Simulation summary

PET-OMat-S+D3(BJ) (machine-learned potential) run on monoclinic Ga6NP3As2 (#6), neutral Va(As) (site 1 of 2), relative to the pure elements, supercell of 24 atoms finished: energy of formation = 2.56 eV
r2SCAN+D3(BJ) run on monoclinic Pt4S5Te3 (#6) finished: D(E) averaged from about 0.4 eV below to about 0.4 eV above EF = 0.234 states/eV per atom
vdW-DF-cx run on rhombohedral Mg2Cu3Ge (#166), Al(Ge), substituted fraction x = 1/4 (remark: doubtful: it includes the strain energy of another functional's geometry) finished: substitution energy E_sub = -0.44 eV
DFT-LDA run on UPt (Cmcm), (001) surface, 9.9 Å film finished: net magnetization = 0.61 Bohr magnetons per atom
DFT (PBEsol) run on AcZnPO (P4/nmm) finished: formation enthalpy = -1.88 eV/atom
HSE06 hybrid DFT run on Nb2CuSi2 (Immm), (100) surface, 5.5 Å film finished: D(E) averaged from about 0.2 eV below to about 0.2 eV above EF = 0.795 states/eV per atom
LDA+U run on trigonal TiP2O6F2 (#147), freestanding sheet, 1-layer-thick film finished: ionization potential (IP) = 8.41 eV
HSE06 hybrid DFT run on LaCoNiAs2, (100) film, about 8 Å thick finished: calculated band gap = 0.00 eV
PBEsol+DMFT run on monoclinic Nb5CrCN5 (#6) (remark: not the ground state) finished: largest lasting magnetic moment of any d shell in the paramagnetic regime = 2.855 μ_B, maximum equal-time d-shell moment = 3.116 μ_B
DFT (PBEsol) run on cubic Ir6Al2B (#225), (111) surface plane, 9.1 Å thin film finished: WF = 5.48 eV
MS-B86bl run on triclinic GaAl4BP6 (#1), Pb(Al) (site 2 of 4), substituted fraction x = 1/8 (remark: doubtful: it includes the strain energy of another functional's geometry) finished: substitution energy E_sub = 2.65 eV
PET-OMat-S (machine-learned potential) run on hexagonal dichromium nitride, Al(Cr), substituted fraction x = 1/18 finished: substitution energy E_sub = 0.30 eV